RbK₄AgAs₂ in R3̄m by r2SCAN0 → computed smallest direct gap 2.372 eV
C₂H₃HgClN in P2₁/m by r2SCAN+D3(BJ) → mean distance from the Hg site to its first shell of neighbours 2.269 Å
AgAuBr₄ in C2/m by PET-MAD-S 1.6+D3(BJ) (machine-learned potential) → volume 30.1 Å³ per atom
Sn3SeTe2 in I4/mmm, at 4 GPa by mBEEF → volume 28.0 Å³ per atom
Y₂Si₂S₇ in C2/m by MGGAC → electron effective mass 0.48 electron masses
Mn₃Co₅ in Pmm2, +3% biaxial strain in the (001) plane by PBEsol+DMFT → largest lasting moment of a d shell in the paramagnet 0.936 μB, largest instantaneous moment of a d shell 2.306 μB, mass enhancement of the quasiparticles 1.814
Fe3Al in Fm-3m, +2% biaxial strain in the (111) plane by DFT-HSE06 → magnetic moment 1.98 μB per atom; vs experiment: unstrained Fe3Al (Fm-3m): saturation moment per atom = 1.3 μB
BaSbH in P1, -3% biaxial strain in the (010) plane by DFT-PBEsol → lattice constant a 5.203 Å, lattice constant b 5.508 Å, lattice constant c 6.344 Å, density 5.391 g/cm³, mean distance to the nearest neighbour 2.121 Å, shortest distance from Sb to its first shell of neighbours 2.730 Å